Simulation summary

With r²SCAN, we obtain for an In atom (neighbours O at 1.99, 2.02, 2.07 and 2.08 Å; nearest metal In at 3.25 Å; 2.17 Å from the defect) at an O vacancy (charge +2; the missing O was bonded to 3 In; nearest metals In at 1.9 Å, In at 2.0 Å, In at 2.2 Å, In at 3.7 Å and In at 3.9 Å) in In-Zn-O in the amorphous phase (In:Zn at. ratio 5:1) (remark: such values missed their lab check, which had only other elements; a learned potential made the glass) a C_Q(¹¹⁵In) of 294 MHz and an electric field gradient asymmetry parameter of 0.73.

Calculations on the etch step (*N)SiF3 + HF(g) → *NH + SiF4(g) (HF breaking the last Si-N back bond; once the site has reacted with 2 HF; the site also has a dative bond to *NH2) on amorphous Si3N4 with 4.3 NH2 and 4.3 NH per nm² (at the Si that starts bonded to F at 1.61, F at 1.61, F at 1.63, N at 1.73 and N at 2.15 Å, whose 1.73 Å bond breaks, 1.16 nm² cell) with HSE06-D3(BJ)//r²SCAN+rVV10 with a ωB97M-V cluster correction (remark: not checked against measurements; one patch of a glass that a learned potential made; one site of one small amorphous model; the surface is metastable, as it has a lower form) yield a pre-reaction adsorption energy (negative = favorable) of -0.85 eV.

With RPBE//r²SCAN+rVV10, we obtain for the reaction N(surface) + H2O(g) + 1/2 H2(g) → O(surface) + NH3(g) on initially bare (100) surface of ZrN after N→O exchange of 1.2 per nm² (lateral cell area of 0.84 nm²) (remark: not checked against measurements) a coverage-averaged reaction energy, 0 → this coverage of -0.32 eV.

Calculations on an In atom (bonded to 5 O; 3.01 Å from the defect) at an O vacancy (charge 0; the missing O was bonded to 2 In and 1 Ga; nearest metals Ga at 1.7 Å, In at 1.9 Å, In at 2.4 Å, In at 3.0 Å and Ga at 3.1 Å) in amorphous In-Ga oxide (In:Ga = 2:1) with HSE06 on r²SCAN geometries (remark: such values missed their lab check, which had only other elements; a learned potential made the glass; the sign means little, as η is near 1) yield a C_Q(¹¹⁵In) of -220 MHz.

With HSE06 ΔSCF on r²SCAN+rVV10 geometries, we obtain for an F atom (bonded to C; accepting an H bond from O; one of 2 alike) of intact adsorbed CF2 on hydroxylated MgO(111) surface with 13.1 bridging OH groups per nm² (adsorption density 1.09 nm⁻²) (remark: not checked against measurements; at best metastable, as a reacted form is lower) a ΔBE(F 1s) vs. F bonded to C in CF2(g) of -6.65 eV.

Calculations on Si_{Ga}-O_{i} in β-Ga2O3 (charge +1, at a 4-fold site of Ga and a 3-fold site of O, Cs symmetry, local vibrational mode: the highest of 5, mainly a stretch of O-O) with r²SCAN yield a mode kinetic energy fraction on O at 1.43 Å from the defect's O of 0.50, a mode kinetic energy fraction on the defect O of 0.46 and a mode kinetic energy fraction on the defect Si of 0.02.

Calculations on the gas-phase dissociation BMe2(dmp)⁺ → BMe2 + dmp⁺ (rearranged) (dmp: 3-dimethylaminopropyl) with ωB97M-V//ωB97X-D3(BJ) (remark: not checked against measurements) yield an energy change on dissociation at 0 K of 2.10 eV.

With r²SCAN+rVV10, we obtain for the band of the umbrella of CH3 bonded to N (6 modes per cell) at the reacting site after the step O-H* + Hf(NMe2)4 → O-Hf(NMe2)3* + HNMe2 on Si0.5Ge0.5(100) with each dimer bearing OH at its Si end and H at its Ge end, on alternating sides from dimer to dimer along the row (lateral cell size 1.2 nm²) (remark: one random arrangement of the alloy; the product may have lower forms) an ω_harm (lowest mode of the band) of 1420 cm-1 and a ν̃_harm of the band's highest-wavenumber component of 1457 cm-1.

With B3LYP-D4/C-PCM, we obtain for the second intermediate in the aqueous cleavage of the Ge-O bond of GeF3-OSi(OH)3 (a cluster model of a silicate of Ge) by HF with H3O⁺ (3 further explicit waters, etchant at 1 mol/L, its parts already together, associative path; at this point: adduct) a Ge–O(leaving group) distance of 1.806 Å.

With HSE06 ΔSCF on r²SCAN+rVV10 geometries, we obtain for a surface Zn atom (bonded to 3 S, and to O of the adsorbate; 0.3 Å below the adsorbate-free surface's top heavy atom) beside intact adsorbed EtOH on bare zinc-blende ZnS(110) (coverage 0.82 per nm²) (remark: its lab check passed, but had no case like this; its calibration, in a metal, may not carry over) a Zn 2p3/2 binding energy (referenced to the vacuum level of the adsorbate-free surface, calibrated to one measured line) of 1027.16 eV.

Calculations on the hydrolytic breaking of the Si-Si bond by aqueous acid (H3O⁺) in silicon modeled as the cluster SiHF2-SiH3 (3 extra explicit H2O, [etchant] = 1 M, associative pathway) with r²SCAN-D4/SMD//B3LYP-D4 (remark: this method missed its lab check; the change with temperature is unreliable; probably too high, as the hydronium must stay beside the bond) yield a per-bond log10 TST rate (rate in s⁻¹) for 1 M etchant at T = 80 °C of -9.5 and a per-bond log10 TST rate (rate in s⁻¹) for 1 M etchant at T = 160 °C of -7.3.

With r²SCAN with semicore states, we obtain for an O atom (bonded to 2 In and 1 Ga at 1.83 to 2.13 Å) in In-Ga-O in the amorphous phase (In:Ga at. ratio 1:1) (pristine, quenched model 6) (remark: such values missed their lab check; a learned potential made the glass) a ¹⁷O quadrupole coupling C_Q (eQV_zz/h) of 4.25 MHz.

With CCSD(T)//ωB97X-D3(BJ), we obtain for free-electron attachment to vapor-phase CuCl(NH3) releasing one chlorine atom and leaving Cu(NH3)⁻ as a loosely bound adduct of its fragments (remark: not checked against measurements) a thermodynamic threshold energy at 0 K of 4.19 eV.

With r²SCAN ΔSCF on HSE06 geometries, we obtain for an O atom (bonded to 1 Si at 1.61 Å, 1 Zr at 2.16 Å and 1 Hf at 2.60 Å; 3.0 Å from the defect's centre; 0.3 Å into the amorphous SiO2 from the interface) at an O vacancy with added Cl (charge -1; 0.6 Å into the orthorhombic Hf0.5Zr0.5O2 from the interface) in a stack of layer of (100)-oriented o-Hf0.5Zr0.5O2 with an amorphous SiO2 underlayer (remark: atoms' shifts narrowly missed their lab check; one small model of the interface; the alloy is an ordered stand-in; includes this model's interface dipole) an O 1s core-level shift from the average line within undefected orthorhombic-phase Hf0.5Zr0.5O2 of 0.22 eV.

Calculations on Au on Ge's site in rutile GeO2 (P42/mnm) (charge 0, spin 1/2, about C2h symmetry, nucleus: O with 3 Ge at 1.88 to 1.90 Å, 4.34 Å from the atom with the most spin, mean of 2 alike) with HSE yield a ¹⁷O A-tensor eigenvalue of smallest magnitude of -4.57 MHz, a ¹⁷O A-tensor eigenvalue of intermediate magnitude of -4.59 MHz, a ¹⁷O principal hyperfine coupling constant (largest in magnitude) of -7.30 MHz and a core-polarization contribution to the ¹⁷O isotropic hyperfine coupling constant of 0.55 MHz.

With r²SCAN+rVV10, we obtain for a surface C atom (bonded to 3 H, and to C of the adsorbate; 0.1 Å above the adsorbate-free surface's top heavy atom) beside reacted CF3COOH (turned into C3H4F3O2 (with CH3 from the slab, on Si)) on amorphous SiO2 with 2.1 OSiMe3 and 2.1 OH per nm² (coverage 0.69 per nm²) (remark: one small patch, and a learned potential made the glass; the surface is metastable, as it has a lower form; other products may be lower) an interatomic distance between bonded C and H atoms of 1.09 Å and a d(C–C) to the adsorbate of 1.52 Å.

Calculations on an extra Ru atom in amorphous Ge2As3Se5 (charge +1, Fermi level at mid-gap, mean over cells' lowest sites) with PBEsol on r²SCAN geometries (remark: not checked against measurements; a learned potential made the glass; the guest binds to a flaw of the glass in some cells; the glass settled further in some cells) yield a solution energy with respect to elemental bulk Ru of 0.17 eV and a solution energy with a gas-phase Ru atom as reference of -7.60 eV.

Calculations on an O atom (bonded to 1 Ga and 2 Zn; 3.33 Å from the defect) at an O vacancy (charge +2; the missing O was bonded to 3 Zn; nearest metals Zn at 2.1 Å, Zn at 2.7 Å, Zn at 2.7 Å, Ga at 3.2 Å and Zn at 3.3 Å) in amorphous Ga-Zn oxide (Ga:Zn = 1:2) with r²SCAN (remark: such values missed their lab check; a learned potential made the glass; includes a lasting rearrangement of the glass) yield a ¹⁷O quadrupole coupling C_Q (eQV_zz/h) of 5.35 MHz and an electric field gradient asymmetry parameter of 0.70.

With RPBE on r²SCAN geometries, we obtain for Ni diffusion by exchange with a vacancy in Al1 C1 Ti2 (P63/mmc, #194) (substitutional on the Al site, paired with V_Al) (remark: the same calculation in r2SCAN missed its lab check; a lower path may be missing) a diffusion activation energy at constant vacancy concentration of 0.67 eV.

Calculations on the reaction Al(C2H5)2(Cp)* → Al(C2H5)(Cp)* + C2H5* on Al-terminated Ni2Al3(10-11) with harmonic transition-state theory on optB88-vdW//rev-vdW-DF2 (remark: the same calculation in rev-vdW-DF2 missed its lab check on barriers; no saddle was found on the path) yield a log₁₀ of the surface reaction probability per collision from the gas phase at 300 °C of 0.0.

Calculations on C_{O}-Y_{Hf} in monoclinic HfO2 (P21/c, #14) (charge +2, at a 3-fold site of O, C1 symmetry, local vibrational mode: the 2nd highest of 2, mainly a stretch of O-C) with r²SCAN (remark: its lab check passed, but had no case like this) yield a change in harmonic wavenumber when the defect's carbon-12 atom is replaced by carbon-13 of -21.5 cm-1 and a harmonic wavenumber shift Δν for ¹⁸O-for-¹⁶O substitution at one oxygen atom 1.43 Å from the defect's carbon of -14.2 cm-1.

With optB86b-vdW on r²SCAN geometries, we obtain for the In_{N} defect in N1 Ta2 (P-31m, #162) (lowest of the nonequivalent sites, elemental-reference or zero-vacancy-energy bounds for the rich limits, equilibrium with other compounds disregarded) (remark: not checked against measurements) a solution energy of In under Ta-rich conditions, relative to bulk In of 7.35 eV and a solution energy of In under N-rich conditions, relative to bulk In of 10.45 eV.

With HSE, we obtain for a Ga vacancy near the interface of SiO2 on the polar faces of Al0.25Ga0.75N (3.2 Å into the Al0.25Ga0.75N from interface 1, the metal face, (0001), of Al0.25Ga0.75N against SiO2, at a site bonded to 4 N) (remark: one site in one model; this method missed its lab check) an a_iso (14N, atom with the most spin, q = -2) of 36.9 MHz.

With ωB97M-V/SMD//B3LYP-D4 with no outer waters and a literature proton hydration energy, we obtain for the conversion of [Hf(C2O4)2(H2O)4] to [Hf(C2O4)2(OH)(H2O)2]⁻ in water by H⁺ dissociation coupled with H2O elimination (ligand, in any protonation state: oxalate) (remark: this method missed its lab check; the method's mean absolute error on like measurements is 4.1 log units) a −log₁₀ Ka (T = 25 °C) of -3.2 and a standard Gibbs free energy of reaction at 25 °C of -18.4 kJ mol⁻¹.